Simulation summary

crystal; symmetry; system; method; remark; result
a-SiO2 with a free-OH surface coverage of 1.4 groups/nm²; -; "etch step (*O)SiF3 + HF(g) + NH3(g) → *OH + NH3(g) + SiF4(g) (HF breaking the last Si-O back bond, with NH3 as the proton's relay; once the site has reacted with 2 HF), at the Si atom initially coordinated to three F at 1.56, 1.57 and 1.58 Å and one O at 1.59 Å, breaking the 1.59 Å bond, 1.45 nm² supercell"; HSE06-D3(BJ)//r²SCAN+rVV10; "r2SCAN+rVV10 missed its lab check on barriers; a barrierless path may exist; a higher saddle may lie on the way; one patch of a glass that a learned potential made; one site of one small amorphous model; the product is barely a minimum; the saddle covers only a later part of the step; the saddle covers only part of the step; the surface is metastable, as it has a lower form"; reverse barrier (from the adsorbed products) 0.02 eV
clean Ru(0001); -; "band of the umbrella of CH3 bonded to N (mixed with the antisymmetric deformation of CH3 bonded to N; 7 modes per cell) at the reacting site after the step Ti(NMe2)4 → Ti(NMe2)3* + NMe2*, A_cell = 1.0 nm²"; r²SCAN+rVV10; "such values missed their lab check in r2SCAN+rVV10; the product may have lower forms"; "harmonic wavenumber of the band's lowest mode 1398 cm-1; harmonic wavenumber of the band's highest mode 1438 cm-1"
bare α-Al2O3(0001); -; "etch step *AlF2 + HF(g) → *AlF2-F + H (on 1 O), where F is shared with Al (HF splitting its H-F bond; once the site has reacted with 2 HF), 1.37 nm² cell"; RPBE//r²SCAN+rVV10; not checked against measurements; reaction energy (from the separated reactants to the product) -2.92 eV
hexagonal zinc(II) oxide (ZnO); P6_3mc; substitutional Sn on the Zn site at a pure-edge threading dislocation (b = a), Burgers vector 1/3⟨11-20⟩, line along [0001], glide plane (1-100), core structure: 8 ring, one defect per 10.4 Å of line; HSE06 on r²SCAN geometries; not checked against measurements; "most stable charge state (at the core, Fermi level at mid-gap) 2 e; most stable charge state (in the bulk, Fermi level at mid-gap) 2 e; transition level above the bulk valence band (+2/0, at the core) 1.99 eV; transition level above the bulk valence band (+2/+1, in the bulk) 2.29 eV"
aluminum arsenide (AlAs); -; titanium incorporated on the aluminum sublattice (TiAl), N↑ − N↓ equivalent to 1 μB at q = 0 and 2 μB at q = -1; HISS; such values missed their lab check; "emission width at 0 K (electron capture at charge 0) 0.16 eV; emission width at 0 K (hole capture at charge -1) 0.17 eV"
rutile stannic oxide; P4_2/mnm; carbon incorporated on the oxygen sublattice (CO), N↑ − N↓ equivalent to 0 μB at q = 0 and 1 μB at q = -1; HISS; "one charge is never the lowest (negative U); a lower electronic state was found; such values missed their lab check"; "vertical emission energy if radiative (electron capture at charge 0) 0.38 eV; vertical photoionization energy (electron release from charge -1) 2.19 eV; vertical emission energy if radiative (hole capture at charge -1) 1.86 eV; vertical photoionization energy (hole release from charge 0) 3.67 eV"
C dangling bond back-bonded to three Si atoms near the SiO2/4H-SiC(1-100) interface; -; 1.2 Å into the 4H-SiC from interface 2, total charge 0, reaction: C• + H2 → C-H + H; r²SCAN+rVV10; "one path at one site in one model; the same calculation in HSE06 missed its lab check"; "energy of the initial state relative to the neutral dangling bond alone and H2 in the gas -0.10 eV; energy of the transition state relative to the neutral dangling bond alone and H2 in the gas 0.61 eV; energy of the final state relative to the neutral dangling bond alone and H2 in the gas 0.12 eV; reaction energy from separated reactants to separated products 0.25 eV"
Si(100)-(2×1)-H with singly H-terminated dimer atoms; -; reaction Si-H* + VOCl3 → Si-VOCl2* + HCl (ligand exchange on a hydrogen-ended surface), lateral cell area of 1.18 nm²; HSE06-D3(BJ)//r²SCAN+rVV10 with a ωB97M-V cluster correction; not checked against measurements; "activation barrier (from the adsorbed state) 1.42 eV; transition-state energy (relative to the separated reactants) 0.93 eV; reverse barrier (from the adsorbed products) 0.35 eV"
reaction MoCp2* → Mo(Cp)* + (Cp)* on Mo(321); -; -; harmonic transition-state theory on optB88-vdW//rev-vdW-DF2; "the same calculation in rev-vdW-DF2 missed its lab check on barriers; an adsorbate's ring lies on the surface, and has nearly left its metal; the barrier may be too low, as DFT didn't follow the whole path"; "log10 of the forward rate constant in s⁻¹ (200 °C) 10.3; log10 of the forward rate constant in s⁻¹ (300 °C) 10.8; log10 of the forward rate constant in s⁻¹ (400 °C) 11.1"
germanium (Ge); -; cobalt interstitial (Co_i), defect charge +1, spin moment 2 μB, concentration 1·10²⁰ cm⁻³, neglecting scattering by free electrons and holes; r²SCAN + T-matrix and Boltzmann transport; "this method missed its lab check on dopants that give free carriers; leaves out scattering by the defect's spin or reorientation"; "reduction of the lattice thermal conductivity at 300 K 23 %; added thermal resistivity at 300 K 4.9 m K/kW"
Ga2O3 in the amorphous state; -; "O atom (bonded to 4 Ga; 2.90 Å from the defect) at an O vacancy (charge +2; the missing O was bonded to 3 Ga; nearest metals Ga at 1.6 Å, Ga at 2.1 Å, Ga at 2.2 Å, Ga at 3.1 Å and Ga at 3.3 Å)"; LAK on r²SCAN geometries; "such values missed their lab check; a learned potential made the glass; includes a lasting rearrangement of the glass"; quadrupole coupling C_Q of ¹⁷O 1.61 MHz
RhAl; Pm-3m; In migration by the vacancy mechanism, on Al's site, paired with a vacancy of Al; PBEsol on r²SCAN geometries; not checked against measurements; solute-vacancy binding energy (positive if they attract) 0.17 eV
wurtzite AlN; P63mc; Li on Al's site next to S on N's site, charge +1, spin 1, about Cs symmetry, nucleus: Al with 4 N at 1.86 to 1.93 Å, 1.93 Å from the atom with the most spin, mean of 2 alike; HSE06; -; "quadrupole coupling eQVzz/h of ²⁷Al 7.75 MHz; field-gradient asymmetry η 0.15; net spin on the atom (in its Voronoi cell) 0.004 electrons; net s spin on the atom (in its PAW sphere) -0.002 electrons; net p spin on the atom (in its PAW sphere) -0.002 electrons; net d spin on the atom (in its PAW sphere) 0.005 electrons"
γ-InSe (R3m) with Zn on 3.12% of the In sites (5.3×10²⁰ cm⁻³); -; bulk layered crystal, periodic array of neutral dopants, site beside 3 Se and 1 In (in its layer's lower half, along z), at the undoped r2SCAN+rVV10 lattice, site symmetry 3m, no spin-orbit coupling; LAK on r²SCAN+rVV10 geometries; "not checked against measurements; another form is close in energy, and other methods may prefer it"; Fermi level below the valence band edge (undoped host with as many holes in jellium) 0.309 eV
monoclinic hafnium dioxide; P2_1/c; complex formed by the fluorine interstitial and barium incorporated on the hafnium sublattice (F_i–Ba_Hf), charge 0, spin 1/2, about C1 symmetry, nucleus: Hf with 7 O at 2.05 to 2.19 Å, 2.08 Å from the atom with the most spin; PBEsol on HSE06 geometries; "a lower, rearranged state exists; the isotropic part lacks core polarization"; "isotropic ¹⁷⁷Hf hyperfine coupling a -18.8 MHz; axial ¹⁷⁷Hf hyperfine coupling b (A∥ = a + 2b) 0.31 MHz"
amorphous gallium-zinc oxide (1:1 Ga:Zn); -; "Zn atom (bonded to 4 O; 3.80 Å from the defect) at an O vacancy holding two H (charge +2; as one H on metal and a hydroxyl; the missing O was bonded to 2 Ga and 1 Zn; nearest metals Zn at 1.7 Å, Ga at 1.8 Å, Ga at 3.0 Å, Ga at 3.1 Å and Ga at 3.6 Å)"; r2SCAN; "not checked against measurements; a learned potential made the glass; includes a lasting rearrangement of the glass; without the cell's charged background, about 0.2 eV higher per unit of positive charge; with the core hole its sign may differ"; "initial-state Zn 1s binding-energy shift (relative to its element's mean in the defect-free film) -0.36 eV; initial-state Zn 1s binding-energy shift (relative to the same atom without the defect) 0.00 eV"
formation of [Ca(C2H4O7P2)(H2O)5]²⁻ and 3 H2O from aqueous [Ca(H2O)8]²⁺ and C2H4O7P2⁴⁻; -; ligand, in any protonation state: 1-hydroxyethane-1,1-diphosphonate; r²SCAN-D4/SMD//B3LYP-D4 with 12 explicit outer waters; "the same calculation in ωB97M-V/SMD missed its lab check; the method's mean absolute error on like measurements is 2.9 log units"; log10 of the binding constant at 25 °C 10.8
gas-phase ion-pair formation e⁻ + CoCp(CO)(OH2) → Co(CO)(OH2)⁺ + Cp⁻ + e⁻; -; -; B2GP-PLYP-D3(BJ)//ωB97X-D3(BJ); "not checked against measurements; a ground state's spin is unsure; spin-contaminated"; thermochemical threshold energy at 0 K 6.67 eV
AlH(CH3)2* → AlH(CH3)* + CH3* on Al-terminated Al3Ti(110) with 3.6 N(CH3)2 nm⁻² preadsorbed; -; lateral cell area: 1.4 nm²; optB88-vdW//rev-vdW-DF2; "the same calculation in rev-vdW-DF2 missed its lab check on clean surfaces' barriers; the layer rearranges into a higher form than its reference, and a lower one may exist; an adsorbed state may be short-lived; it may split as it lands; the saddle has no imaginary mode on a rigid slab"; activation barrier from the adsorbed reactant 0.15 eV
substitutional Cl on the O site in amorphous In-Ga-O (In:Ga = 2:1); -; at the oxygen site bound to gallium at 1.87 and 1.89 Å and to indium at 2.41 and 2.47 Å prior to defect formation; HSE06 (relaxed in HSE06); "a learned potential made the glass; not checked against measurements; one site in one model; one of its charges may have a lower form; includes a lasting rearrangement of the glass"; transition level below conduction band (+1/-1) -0.84 eV
CH3OH* → CH3O* + H* on Ir(211) at a MeCp precoverage of 1.6 nm⁻²; -; lateral cell area: 1.82 nm²; harmonic transition-state theory on RPBE//rev-vdW-DF2; any barrier to entering the layer is left out; log10 of the reaction probability per collision from the gas (300 °C, if the layer doesn't block it) -5.8
4H-silicon carbide; -; complex formed by germanium incorporated on the silicon sublattice and boron incorporated on the carbon sublattice (GeSi–BC), 4H polytype, charge +1, spin 1, on the hexagonal site of Si and the quasi-cubic site of C, about C1 symmetry, nucleus: Si with 3 C at 1.87 to 1.89 Å and 1 B at 1.99 Å, 1.99 Å from the atom with the most spin; r²SCAN on HSE06 geometries; the ground state is unsure; net spin on the atom (in its Voronoi cell) 0.070 electrons
monoclinic ScAl7N8; Cm; barium incorporated on the aluminum sublattice (BaAl), ordered-alloy cell, site 2a, N coordination number 4, mean interatomic distance to these N atoms 1.91 Å; HSE06; "a lower state may be missing; a further charge may be stable; not checked against measurements"; lowest stable charge -1 e
wurtzite GaN; P63mc; B on Ga's site next to Ca on Ga's site, net spin 1 μB at charge 0 and 0 μB at charge -1; DD-r²SCAN; such values missed their lab check; "vertical emission energy if radiative (electron capture at charge 0) 1.55 eV; vertical photoionization energy (electron release from charge -1) 3.06 eV; vertical emission energy if radiative (hole capture at charge -1) 0.63 eV; vertical photoionization energy (hole release from charge 0) 2.14 eV"
amorphous Ga-Zn oxide (Ga:Zn = 2:1); -; "Zn atom (bonded to 4 O; 3.76 Å from the defect) at an O vacancy holding one H (charge +1; as H on metal; the missing O was bonded to 3 Ga; nearest metals Ga at 1.8 Å, Ga at 1.9 Å, Ga at 2.9 Å, Ga at 3.5 Å and Zn at 3.5 Å)"; r2SCAN; "not checked against measurements; a learned potential made the glass; without the cell's charged background, about 0.2 eV higher per unit of positive charge; with the core hole its sign may differ"; "initial-state Zn 1s binding-energy shift (relative to its element's mean in the defect-free film) -0.25 eV; initial-state Zn 1s binding-energy shift (relative to the same atom without the defect) 0.09 eV"
amorphous indium-zinc oxide (1:2 In:Zn); -; "O atom (of a hydroxyl; neighbours Zn at 1.99 Å (which has 4 O), Zn at 2.00 Å (4 O), Zn at 2.15 Å (4 O); H at 0.987 Å; 0.99 Å from the defect) at interstitial H (charge +1; as a hydroxyl; nearest metals Zn at 2.3 Å, Zn at 2.5 Å, Zn at 2.5 Å, In at 2.6 Å and Zn at 2.7 Å), broadened by 1 eV, energy scale aligned to the experimental peak of ZnO"; LAK with a full core hole on r²SCAN geometries; "not checked against measurements; a learned potential made the glass"; "peak cross-section of the O K-edge absorption (1st of 4 peaks) 1.00 Mb; peak cross-section of the O K-edge absorption (2nd of 4 peaks) 1.12 Mb; peak cross-section of the O K-edge absorption (3rd of 4 peaks) 0.50 Mb; peak cross-section of the O K-edge absorption (4th of 4 peaks) 0.47 Mb"
pristine Cu(111) after an uptake of 6.1 I atoms nm⁻²; -; recoil ejection of CuI from the surface, collective kick of the CuI unit (shared ligands in) along the surface normal, outward, 9 Cu–Cu and 2 I–Cu bonds to the surface, Cu at −2.22 Å relative to the highest atom, 0.66 nm² cell, 0 K, one 5.973 eV trajectory; r²SCAN molecular dynamics; -; largest displacement in the slab (as the CuI comes clear) 2.09 Å
reaction SiH2I2* → SiH2I* + I* on Si-terminated PtSi(011) (axes b < a < c) precovered with 4.4 PF3 per nm²; -; lateral cell area: 1.58 nm²; RPBE//rev-vdW-DF2; "the layer has a lower arrangement that the search missed; the surface itself rearranges; the layer rearranges into a higher form than its reference, and a lower one may exist; the search may have missed a lower arrangement of the layer; any barrier to entering the layer is left out"; energy of the transition state relative to the gas-phase reactant 2.03 eV
the transition state of the gas-phase protolysis Ti(N(CH3)2)3Cp + N2H4 → Ti(N(CH3)2)2(NH2NH)Cp + HN(CH3)2; -; singlet path; ωB97X-D3(BJ); -; "magnitude of the imaginary frequency 1173 cm-1; total Hirshfeld charge on the first reactant's atoms 0.00 e"
adsorbate-free cubic-phase TaN(100) with structural distortion; -; "surface Ta atom (bonded to 5 N, and to O of the adsorbate; 0.5 Å below the adsorbate-free surface's top heavy atom; one of 4 alike) beside intact adsorbed Ti(OiPr)4, at a coverage of 0.65/nm²"; r²SCAN+rVV10; "the thin slab distorts; the surface is metastable, as it has a lower form"; "shortest bond length Ta-N 2.20 Å; longest bond length Ta-N 2.31 Å; bond length Ta-O (to the adsorbate) 2.10 Å"
GeS2 in the amorphous state; -; reaction Ge-S + H2 → Ge-H + H-S of one molecule with one Ge-S bond, one bond chosen for product stability, 2.14 Å long, coordination 3 S at the attacked Ge and 2 Ge at the leaving S, angle at that S 104°; rev-vdW-DF2 on r²SCAN+rVV10 geometries; "the same calculation in r2SCAN+rVV10 missed its lab check on reaction energies; a learned potential made the glass; the attacked bond doesn't fully break"; reaction energy (from the free gas and the empty glass, negative if favourable) -0.48 eV
Sn; I41/amd; white-tin-type structure; PBEsol; -; "lattice constant a 5.835 Å; lattice constant c 3.154 Å"